Simulation summary

compound, system, theory, remark, result
F-43m InAs host with scandium incorporated at 3.12% of the indium lattice positions (5.6×10²⁰ cm⁻³), "periodic array of neutral dopants, at the undoped r2SCAN+rVV10 lattice, site symmetry -43m", DFT-r2SCAN, not checked against measurements, interatomic distance from Sc averaged over its first nearest neighbors (1NN) 2.623 Å; deviation of the scandium position from the ideal site 0.00 Å; average first-shell distance around the replaced atom in the undoped lattice 2.634 Å
InGaZnO4 (R3m) with Sc on 11.1% of the Zn sites (1.4×10²¹ cm⁻³), "crystal with Ga and Zn in separate layers, periodic array of neutral dopants, at the undoped r2SCAN lattice, site symmetry m", DFT-r2SCAN, not checked against measurements; the cell's shape limits the site symmetry, interatomic distance from Sc averaged over its first nearest neighbors (1NN) 2.009 Å; smallest first-neighbour distance around scandium 2.008 Å; largest distance from Sc to a nearest neighbor 2.011 Å; deviation of the scandium position from the ideal site 0.07 Å; average first-shell distance around the replaced atom in the undoped lattice 1.987 Å